Simulation summary

| Compound | Symmetry | Theory | Remark | Result | experiment |
|---|---|---|---|---|---|
| Hf9N10H2 | P-1 | r²SCAN | - | E_form -1.6 eV per atom | - |
| manganese nitride (Mn3N) | No. 65 | r²SCAN | - | E_form -0.4 eV per atom | Mn3N (phase not stated): formation enthalpy -31.2 kcal/mol (298 K) |
| Pd2Cd3 | P4132 | RPBE | on (111) | RPBE potential of zero charge U_PZC -0.76 V; double-layer capacitance (RPBE) 20.2 μF/cm² | - |
| CuZnScS3 | R3m | r²SCAN | - | ε_elec from r2SCAN 7.76 | - |